First-principles data

- Zr2Al (space group I4/mcm), at the r2SCAN equilibrium geometry: r2SCAN with spin–orbit coupling + Boltzmann transport with a constant mean free path (remark: not checked against measurements) three-axis-averaged transverse orbital Δρ/ρ(0) at Bℓ = 100 T nm (ℓ the mean free path) 2.9 %, three-axis-averaged transverse orbital Δρ/ρ(0) at Bℓ = 1000 T nm (ℓ the mean free path) 61 %, longitudinal orbital MR (three-axis average, field × mean free path = 100 T nm) 1.4 %, longitudinal orbital MR (three-axis average, field × mean free path = 1000 T nm) 20 %
- LaNiPO (space group P4/nmm), r2SCAN structure: HSE06 + Boltzmann transport with a constant mean free path (remark: not checked against measurements) three-axis-averaged transverse orbital Δρ/ρ(0) at Bℓ = 100 T nm (ℓ the mean free path) 0.35 %, three-axis-averaged transverse orbital Δρ/ρ(0) at Bℓ = 1000 T nm (ℓ the mean free path) 27 %, longitudinal orbital MR (three-axis average, field × mean free path = 100 T nm) 0.12 %, longitudinal orbital MR (three-axis average, field × mean free path = 1000 T nm) 6.3 %
- LiAuSn (space group P63/mmc), at the r2SCAN equilibrium geometry: LAK + Boltzmann transport with a constant mean free path (remark: not checked against measurements) three-axis-averaged transverse orbital Δρ/ρ(0) at Bℓ = 100 T nm (ℓ the mean free path) 2.4 %, three-axis-averaged transverse orbital Δρ/ρ(0) at Bℓ = 1000 T nm (ℓ the mean free path) 49 %, longitudinal orbital MR (three-axis average, field × mean free path = 100 T nm) 1.0 %, longitudinal orbital MR (three-axis average, field × mean free path = 1000 T nm) 14 %
- Y2Ir3Si5 (space group Ibam), at the r2SCAN equilibrium geometry, lattice constants ordered c < a < b: PBEsol + Boltzmann transport with a constant mean free path (remark: not checked against measurements) three-axis-averaged transverse orbital Δρ/ρ(0) at Bℓ = 100 T nm (ℓ the mean free path) 4.2 %, three-axis-averaged transverse orbital Δρ/ρ(0) at Bℓ = 1000 T nm (ℓ the mean free path) 88 %, longitudinal orbital MR (three-axis average, field × mean free path = 100 T nm) 2.2 %, longitudinal orbital MR (three-axis average, field × mean free path = 1000 T nm) 30 %
- Sc2Pt3Si2 (space group Pbam), at the r2SCAN equilibrium geometry, lattice constants ordered c < a < b: HSE06 + Boltzmann transport with a constant mean free path (remark: not checked against measurements) three-axis-averaged transverse orbital Δρ/ρ(0) at Bℓ = 100 T nm (ℓ the mean free path) 1.1 %, three-axis-averaged transverse orbital Δρ/ρ(0) at Bℓ = 1000 T nm (ℓ the mean free path) 54 %, longitudinal orbital MR (three-axis average, field × mean free path = 100 T nm) 0.26 %, longitudinal orbital MR (three-axis average, field × mean free path = 1000 T nm) 9.0 %
- hafnium silicon selenide (HfSiSe) (space group P4/nmm), at the r2SCAN equilibrium geometry: PBEsol + Boltzmann transport with a constant mean free path (remark: not checked against measurements) three-axis-averaged transverse orbital Δρ/ρ(0) at Bℓ = 100 T nm (ℓ the mean free path) 4.9 %, three-axis-averaged transverse orbital Δρ/ρ(0) at Bℓ = 1000 T nm (ℓ the mean free path) 150 %, longitudinal orbital MR (three-axis average, field × mean free path = 100 T nm) 3.1 %, longitudinal orbital MR (three-axis average, field × mean free path = 1000 T nm) 41 %
- LuNi4Sn (space group F-43m), at the r2SCAN equilibrium geometry: HSE06 + Boltzmann transport with a constant mean free path (remark: not checked against measurements) three-axis-averaged transverse orbital Δρ/ρ(0) at Bℓ = 100 T nm (ℓ the mean free path) 1.9 %, three-axis-averaged transverse orbital Δρ/ρ(0) at Bℓ = 1000 T nm (ℓ the mean free path) 43 %, longitudinal orbital MR (three-axis average, field × mean free path = 100 T nm) 0.79 %, longitudinal orbital MR (three-axis average, field × mean free path = 1000 T nm) 17 %
- Zr5Sn3 (space group P63/mcm), at the r2SCAN equilibrium geometry: LAK + Boltzmann transport with a constant mean free path (remark: not checked against measurements) three-axis-averaged transverse orbital Δρ/ρ(0) at Bℓ = 100 T nm (ℓ the mean free path) 1.8 %, three-axis-averaged transverse orbital Δρ/ρ(0) at Bℓ = 1000 T nm (ℓ the mean free path) 44 %, longitudinal orbital MR (three-axis average, field × mean free path = 100 T nm) 0.71 %, longitudinal orbital MR (three-axis average, field × mean free path = 1000 T nm) 14 %
- C14 Laves phase ZrRu2, at the r2SCAN equilibrium geometry: HSE06 + Boltzmann transport with a constant mean free path (remark: not checked against measurements) three-axis-averaged transverse orbital Δρ/ρ(0) at Bℓ = 100 T nm (ℓ the mean free path) 2.6 %, three-axis-averaged transverse orbital Δρ/ρ(0) at Bℓ = 1000 T nm (ℓ the mean free path) 64 %, longitudinal orbital MR (three-axis average, field × mean free path = 100 T nm) 1.1 %, longitudinal orbital MR (three-axis average, field × mean free path = 1000 T nm) 21 %
- W2OsB2 (space group Pnnm), at the r2SCAN equilibrium geometry, lattice constants ordered c < a < b: r2SCAN with spin–orbit coupling + Boltzmann transport with a constant mean free path (remark: not checked against measurements) three-axis-averaged transverse orbital Δρ/ρ(0) at Bℓ = 100 T nm (ℓ the mean free path) 4.1 %, three-axis-averaged transverse orbital Δρ/ρ(0) at Bℓ = 1000 T nm (ℓ the mean free path) 95 %, longitudinal orbital MR (three-axis average, field × mean free path = 100 T nm) 1.4 %, longitudinal orbital MR (three-axis average, field × mean free path = 1000 T nm) 22 %
- SrAu2Al2 (space group P4/nmm), r2SCAN structure: r2SCAN + Boltzmann transport with a constant mean free path (remark: not checked against measurements) three-axis-averaged transverse orbital Δρ/ρ(0) at Bℓ = 100 T nm (ℓ the mean free path) 2.9 %, three-axis-averaged transverse orbital Δρ/ρ(0) at Bℓ = 1000 T nm (ℓ the mean free path) 88 %, longitudinal orbital MR (three-axis average, field × mean free path = 100 T nm) 1.3 %, longitudinal orbital MR (three-axis average, field × mean free path = 1000 T nm) 19 %
- Sc3Ni4Ge4 (space group Immm), r²SCAN geometry, a < b < c setting: r2SCAN with spin–orbit coupling + Boltzmann transport with a constant mean free path (remark: not checked against measurements) three-axis-averaged transverse orbital Δρ/ρ(0) at Bℓ = 100 T nm (ℓ the mean free path) 2.7 %, three-axis-averaged transverse orbital Δρ/ρ(0) at Bℓ = 1000 T nm (ℓ the mean free path) 65 %, longitudinal orbital MR (three-axis average, field × mean free path = 100 T nm) 1.2 %, longitudinal orbital MR (three-axis average, field × mean free path = 1000 T nm) 23 %
- LaIr2B2C (space group I4/mmm), at the r2SCAN equilibrium geometry: PBEsol + Boltzmann transport with a constant mean free path (remark: not checked against measurements) three-axis-averaged transverse orbital Δρ/ρ(0) at Bℓ = 100 T nm (ℓ the mean free path) 0.87 %, three-axis-averaged transverse orbital Δρ/ρ(0) at Bℓ = 1000 T nm (ℓ the mean free path) 20 %, longitudinal orbital MR (three-axis average, field × mean free path = 100 T nm) 0.39 %, longitudinal orbital MR (three-axis average, field × mean free path = 1000 T nm) 9.6 %
- Ca5Pd2 (space group C2/c), r²SCAN geometry, b < c < a setting: HSE06 + Boltzmann transport with a constant mean free path (remark: not checked against measurements) three-axis-averaged transverse orbital Δρ/ρ(0) at Bℓ = 100 T nm (ℓ the mean free path) 5.4 %, three-axis-averaged transverse orbital Δρ/ρ(0) at Bℓ = 1000 T nm (ℓ the mean free path) 100 %, longitudinal orbital MR (three-axis average, field × mean free path = 100 T nm) 3.2 %, longitudinal orbital MR (three-axis average, field × mean free path = 1000 T nm) 53 %
- La3Cu4P4O2 (space group I4/mmm), at the r2SCAN equilibrium geometry: PBEsol + Boltzmann transport with a constant mean free path (remark: not checked against measurements) three-axis-averaged transverse orbital Δρ/ρ(0) at Bℓ = 100 T nm (ℓ the mean free path) 1.6 %, three-axis-averaged transverse orbital Δρ/ρ(0) at Bℓ = 1000 T nm (ℓ the mean free path) 50 %, longitudinal orbital MR (three-axis average, field × mean free path = 100 T nm) 0.57 %, longitudinal orbital MR (three-axis average, field × mean free path = 1000 T nm) 8.7 %
- LuHCl (space group R-3m), r2SCAN structure: PBEsol + Boltzmann transport with a constant mean free path (remark: not checked against measurements; without dispersion, so weakly bound layers or chains may lie too far apart) three-axis-averaged transverse orbital Δρ/ρ(0) at Bℓ = 100 T nm (ℓ the mean free path) 0.80 %, three-axis-averaged transverse orbital Δρ/ρ(0) at Bℓ = 1000 T nm (ℓ the mean free path) 55 %, longitudinal orbital MR (three-axis average, field × mean free path = 100 T nm) 0.12 %, longitudinal orbital MR (three-axis average, field × mean free path = 1000 T nm) 2.1 %
- Y5Pt3 (space group P63/mcm), r2SCAN structure: HSE06 + Boltzmann transport with a constant mean free path (remark: not checked against measurements) three-axis-averaged transverse orbital Δρ/ρ(0) at Bℓ = 100 T nm (ℓ the mean free path) 2.9 %, three-axis-averaged transverse orbital Δρ/ρ(0) at Bℓ = 1000 T nm (ℓ the mean free path) 64 %, longitudinal orbital MR (three-axis average, field × mean free path = 100 T nm) 1.2 %, longitudinal orbital MR (three-axis average, field × mean free path = 1000 T nm) 25 %
- NiPdP (space group P-62m), r2SCAN structure: r2SCAN + Boltzmann transport with a constant mean free path (remark: not checked against measurements) three-axis-averaged transverse orbital Δρ/ρ(0) at Bℓ = 100 T nm (ℓ the mean free path) 2.0 %, three-axis-averaged transverse orbital Δρ/ρ(0) at Bℓ = 1000 T nm (ℓ the mean free path) 51 %, longitudinal orbital MR (three-axis average, field × mean free path = 100 T nm) 1.0 %, longitudinal orbital MR (three-axis average, field × mean free path = 1000 T nm) 21 %
- Pt2ZrIn (space group Fm-3m), at the r2SCAN equilibrium geometry: r2SCAN with spin–orbit coupling + Boltzmann transport with a constant mean free path (remark: not checked against measurements; the lattice has imaginary phonons at 295 K in one or more functionals) three-axis-averaged transverse orbital Δρ/ρ(0) at Bℓ = 100 T nm (ℓ the mean free path) 1.3 %, three-axis-averaged transverse orbital Δρ/ρ(0) at Bℓ = 1000 T nm (ℓ the mean free path) 45 %, longitudinal orbital MR (three-axis average, field × mean free path = 100 T nm) 0.72 %, longitudinal orbital MR (three-axis average, field × mean free path = 1000 T nm) 17 %
- PdSn3 (space group Cmce), r²SCAN geometry, b < c < a setting: PBEsol + Boltzmann transport with a constant mean free path (remark: not checked against measurements) three-axis-averaged transverse orbital Δρ/ρ(0) at Bℓ = 100 T nm (ℓ the mean free path) 5.6 %, three-axis-averaged transverse orbital Δρ/ρ(0) at Bℓ = 1000 T nm (ℓ the mean free path) 90 %, longitudinal orbital MR (three-axis average, field × mean free path = 100 T nm) 2.9 %, longitudinal orbital MR (three-axis average, field × mean free path = 1000 T nm) 32 %
- Sr4Bi3 (space group I-43d), at the r2SCAN equilibrium geometry: r2SCAN + Boltzmann transport with a constant mean free path (remark: not checked against measurements; without dispersion, so weakly bound layers or chains may lie too far apart) three-axis-averaged transverse orbital Δρ/ρ(0) at Bℓ = 100 T nm (ℓ the mean free path) 0.72 %, three-axis-averaged transverse orbital Δρ/ρ(0) at Bℓ = 1000 T nm (ℓ the mean free path) 12 %, longitudinal orbital MR (three-axis average, field × mean free path = 100 T nm) 0.71 %, longitudinal orbital MR (three-axis average, field × mean free path = 1000 T nm) 7.1 %
- La3Tl5 (space group Cmcm), r2SCAN structure, axes b < a < c: r2SCAN + Boltzmann transport with a constant mean free path (remark: not checked against measurements) three-axis-averaged transverse orbital Δρ/ρ(0) at Bℓ = 100 T nm (ℓ the mean free path) 4.6 %, three-axis-averaged transverse orbital Δρ/ρ(0) at Bℓ = 1000 T nm (ℓ the mean free path) 89 %, longitudinal orbital MR (three-axis average, field × mean free path = 100 T nm) 2.0 %, longitudinal orbital MR (three-axis average, field × mean free path = 1000 T nm) 26 %
- SrPd5 (space group P6/mmm), r2SCAN structure: r2SCAN + Boltzmann transport with a constant mean free path (remark: not checked against measurements) three-axis-averaged transverse orbital Δρ/ρ(0) at Bℓ = 100 T nm (ℓ the mean free path) 2.2 %, three-axis-averaged transverse orbital Δρ/ρ(0) at Bℓ = 1000 T nm (ℓ the mean free path) 45 %, longitudinal orbital MR (three-axis average, field × mean free path = 100 T nm) 1.1 %, longitudinal orbital MR (three-axis average, field × mean free path = 1000 T nm) 18 %
- Hf3Au2Al (space group Fd-3m), r2SCAN structure: LAK + Boltzmann transport with a constant mean free path (remark: not checked against measurements) three-axis-averaged transverse orbital Δρ/ρ(0) at Bℓ = 100 T nm (ℓ the mean free path) 7.3 %, three-axis-averaged transverse orbital Δρ/ρ(0) at Bℓ = 1000 T nm (ℓ the mean free path) 150 %, longitudinal orbital MR (three-axis average, field × mean free path = 100 T nm) 3.3 %, longitudinal orbital MR (three-axis average, field × mean free path = 1000 T nm) 30 %